Computed values

amorphous InGaZnO<sub>4</sub> surface with an OH density of 6.9 nm⁻², reaction O-H* + O-WF5* → (O)2WF4* + HF (later ligand exchange; following O-H* + WF6 → O-WF5* + HF; the grafted W is bonded to one O and one OH of the surface), in-plane supercell area 1.16 nm² | ωB97M-V//r2SCAN+rVV10 (remark: r2SCAN+rVV10 missed its lab check on barriers; one patch of a glass that a learned potential made) | barrier height 1.00 eV | energy barrier of the reverse surface reaction, from adsorbed products 0.79 eV
gas-phase reaction HfCl4 + cyclo[OSiH2OSiH2] → Hf(OSiH2OSiH2Cl)Cl3, second reactant: a molecular model of a siloxane ring of two Si; surface modeled: silica | ωB97X-D3(BJ) | Hf–Cl interatomic distance for the bond that reacts in the first reactant 2.31 angstrom | Mayer bond order of the first reactant's reacting hafnium–chlorine bond 1.17 | atomic charge of Hf in the first reactant from Hirshfeld population analysis 0.66 e | reacting Si-O bond distance in reactant 2 1.68 angstrom | Mayer bond order (MBO) of the reactive Si–O bond in the second reactant 1.06 | Hirshfeld charge q(Si) at the reaction centre of the second reactant 0.5 e
V_O near the Al<sub>2</sub>O<sub>3</sub>/GaN(0001) interface, 3.8 Å from the N-face GaN (000-1) interface (interface 2) into the amorphous Al<sub>2</sub>O<sub>3</sub>, bonded to 4 Al | HISS (remark: one site in one model; not converged with the cell's size; a lower structure may be missing; the same calculation in HSE06 missed its lab check) | effective U for charge state +1 -0.32 eV
amorphous In-Ga-Zn oxide (In:Ga:Zn = 3:1:1), O atom (bonded to 3 In and 1 Ga; 3.30 Å from the defect) at an O vacancy (charge +2; the missing O was bonded to 2 In and 2 Zn; nearest metals In at 2.2 Å, In at 2.3 Å, Zn at 2.4 Å, Zn at 2.8 Å and Zn at 3.0 Å) | HSE06 on r2SCAN geometries (remark: such values missed their lab check; a learned potential made the glass; the sign means little, as η is near 1) | C_Q (e²qQ/h) of ¹⁷O -1.66 MHz
surface reaction HCl(ads) → Cl(ads) + H(ads) on Co(0001) | harmonic transition-state theory on optB88-vdW//rev-vdW-DF2 (remark: the same calculation in rev-vdW-DF2 missed its lab check on barriers; the path may rise further; only an estimate, as no saddle converged) | log10(k<sub>1</sub>/s⁻¹), forward step, T = 200 °C 10.2 | log10(k<sub>1</sub>/s⁻¹), forward step, T = 300 °C 10.4 | log10(k<sub>1</sub>/s⁻¹), forward step, T = 400 °C 10.6 | lg(k<sub>rev</sub>/s⁻¹) at 300 °C, site-normalised, unit coverages -3.1 | reactive sticking coefficient at 300 °C (log10) -1.3
diamond cubic Si, Sn<sub>Si</sub>-Va<sub>Si</sub> complex, most stable geometry for each charge state | DD-r2SCAN | lowest principal value of the defect elastic dipole, q = +1, Fermi energy at the valence-band maximum (expansion positive) -15.9 eV | P<sub>2</sub> (principal elastic dipole components ordered P<sub>1</sub> ≤ P<sub>2</sub> ≤ P<sub>3</sub>, positive = expansive), q = +1, E<sub>F</sub> = E<sub>VBM</sub> -3.6 eV | P<sub>1</sub> in the +1 charge state for E<sub>F</sub> = E<sub>v</sub> (elastic dipole principal values ordered P<sub>1</sub> ≥ P<sub>2</sub> ≥ P<sub>3</sub>, positive for dilatation of the crystal) 1.6 eV
AsTa in I4<sub>1</sub>md, tetragonal, freestanding 1.76-nm-thick (001)-oriented thin film, Ta-terminated upper face, dissimilar lower face, 12 atomic layers | r2SCAN meta-GGA (remark: magnetic here, unlike the bulk, perhaps spuriously) | optimized spacing between layers 1 and 2, counted from the top surface 0.747 angstrom | optimized spacing between layers 2 and 3, counted from the top surface 1.996 angstrom | optimized spacing between layers 3 and 4, counted from the top surface 0.978 angstrom
gas-phase reaction Rh(Me-amd)3 + H2 → RhH(Me-amd)2 + HMe-amd, Me-amd: N,N'-dimethylacetamidinato | PBE0-D3(BJ) (remark: not checked against measurements; oxidative addition wasn't searched) | enthalpy of activation at 298 K (one step, relative to separated reactants) 87.9 kJ/mol | entropy of activation at 298 K and 1 bar (elementary step, from separated reactants) -134 J/(mol K)
gaseous SnH(NH2)3, name: triamidohydridotin | ωB97M-V//ωB97X-D3(BJ) | N 2p contribution to the orbital from which the electron is removed in vertical ionisation 98 % | r.m.s. radius of the orbital that loses an electron on vertical ionisation 2.1 angstrom
an isolated pair of neutral P and Bi atoms, lowest electronic state found | scalar-relativistic r2SCAN | E(HOMO) at a distance of 0.7 Å -3.58 eV | E(HOMO) at a distance of 0.8 Å -3.23 eV | E(HOMO) at a distance of 0.9 Å -3.28 eV | E(HOMO) at a distance of 1 Å -3.48 eV | E(HOMO) at a distance of 1.1 Å -3.73 eV | E(HOMO) at a distance of 1.2 Å -4.02 eV
clean Al(111) surface after uptake of 7.3 N atoms/nm², 0.83 nm² slab cell | rev-vdW-DF2//r2SCAN+rVV10 (remark: a rebuilt layer, which a real surface needn't reach; r2SCAN+rVV10 missed its lab check on level shifts) | electronic work function 4.25 eV | work function change upon surface modification 0.01 eV
gaseous Au(N2), name: (dinitrogen)gold | ωB97M-V without VV10//ωB97X-D3(BJ) | μ 0.19 D
a shorted capacitor of wurtzite Ga0.67Sc0.33N (0001) between Ta-ended TaN(111) electrodes, 8 cation planes thick, ordered alloy with zigzag chains of the rarer cation, rock-salt TaN strained to fit the film, single domain | r2SCAN+rVV10 (remark: the same calculation in HSE06 missed its lab check; the electrode is strained by up to 6.5%; an interface reacted) | φ<sub>Bn</sub> at the interface where P points from the electrode into the film 1.79 eV | electron barrier Φ<sub>e</sub> at the interface with positive bound polarization charge 1.09 eV | hole injection barrier at the electrode from which the polarization points away 1.64 eV | hole barrier height for polarization directed toward the interface 2.34 eV
[SnF<sub>3</sub>(OH)<sub>3</sub>]²⁻ + HF ⇌ [SnF<sub>4</sub>(OH)<sub>2</sub>]²⁻ + H<sub>2</sub>O in water | r2SCAN-D4/SMD//B3LYP-D4 with 12 explicit outer waters (remark: not checked against measurements, and ωB97M-V/SMD's mean absolute error on binding constants is 1.8 log units) | decadic logarithm of K<sub>eq</sub> at 25 °C 4.6
α-cristobalite SiO2(101) with 4.9 single silanols per nm², etch step (*NH)2(*O)SiF + HF(g) → (*NH)(*O)SiF2···*NH2 (HF adding across the Si-N back bond; NH in place of two of the site's O neighbours), 1.63 nm² cell | ωB97M-V//r2SCAN+rVV10 (remark: r2SCAN+rVV10 missed its lab check on barriers; a lower path may exist) | forward activation barrier starting from the adsorbed reactant 0.92 eV | transition state energy with respect to the separated reactants 0.47 eV | reverse barrier 0.78 eV
lone titanium atom on a free-standing one-layer GaSe membrane with one missing Se atom in the top face, deposited from above, final relaxed position | r2SCAN+rVV10 | Bader charge on the Ti atom 1.10 e | Hirshfeld moment on Ti 1.70 Bohr magnetons | net spin magnetization 2 Bohr magnetons | r<sub>min</sub>(Ti–Ga) 2.56 angstrom | r<sub>min</sub>(Ti–Se) 2.67 angstrom